We ran BLYP on tetragonal RbMg4Sb3 (No. 123) (at 2 GPa) and found that its average volume per atom is 30.9 Å3/atom. We ran MACE-MPA-0 (machine-learned potential) on orthorhombic Ta3WCo2 (No. 42) (+1.5% biaxial strain in the (001) plane, other dimensions held) (remark: without LO-TO splitting) and found that its ω_max(Γ) is 191 cm⁻¹. We ran r2SCAN+D3(BJ) on monoclinic In4PAs3 (No. 6) (remark: doubtful: it includes the strain energy of another functional's geometry) and found that its ΔEf is -0.36 eV/atom. We ran MS0 on tetragonal Mg2Sc3Ag (No. 123) and found that its ΔEf is -0.18 eV/atom. We ran r²SCAN on tetragonal Co3InAl2 (No. 123) and found that its ΔEf is -0.25 eV/atom. When monoclinic Cu2CdSnS2Se2 (No. 5) is calculated with r2SCANh, the theoretical band gap is 0.73 eV. When hexagonal BaNiO3 (No. 186) (-1.5% uniaxial strain along [11-20]) is calculated with r²SCAN (remark: doubtful), the theoretical band gap is 1.62 eV. We ran HSE06 on monoclinic Y2AgF8 (No. 12) and found that its average volume per atom is 14.8 Å3/atom. We ran PBEsol on rhombohedral Cd5Se4Te (No. 160) and found that its average volume per atom is 29.3 Å3/atom. When tetragonal CsAcF4 (No. 123) (+3% uniaxial strain along [001]) is calculated with HSE06+BSE, the RI at 589 nm (incl. excitons) is 1.598. We ran r2SCAN+rVV10 on trigonal ZrPbPtS6 (No. 156) (on the lattice of ZrSnPtS6) and found that its average nearest-neighbour interatomic distance is 2.531 Å and its mean bond length between the Pb site and its 6 nearest neighbours is 2.633 Å. When monoclinic Y2Fe2CSi2 (No. 12) (at 6 GPa) is calculated with r²SCAN, the lowest ω_opt(Γ) (< 0 if imaginary) is 157.1 cm⁻¹.